{"formula": "Hg₂MgZn₃SSe₅", "sg": "Cm, #8", "xc": "HSE06 hybrid DFT", "excess enthalpy over a mechanical mixture of Cm Hg₂Zn₄SSe₅ and Cm Hg₂Mg₄SSe₅ [meV/atom]": 0.161}
{"formula": "Hg₂Mg₂Zn₂SSe₅", "sg": "Cm, #8", "xc": "DFT-LDA", "remark": "doubtful: it includes the strain energy of another functional's geometry", "excess enthalpy over a mechanical mixture of Cm Hg₂Zn₄SSe₅ and Cm Hg₂Mg₄SSe₅ [meV/atom]": 5.632}